Calculated properties

r²SCAN on HSE06 geometries predicts that the complex formed by a titanium dopant on a hafnium site and interstitial oxygen (Ti_Hf–O_i) in ferroelectric orthorhombic hafnia (charge +1, spin 1/2, about C1 symmetry, nucleus: O with 1 O at 1.31 Å, 1 Ti at 2.16 Å and 1 Hf at 2.22 Å, part of the defect and with the most spin) (remark: this charge is never the stable one; the electron may be partly the host's own; the sign means little, as η is near 1) has an oxygen-17 quadrupole coupling constant (QCC) of -12.9 MHz.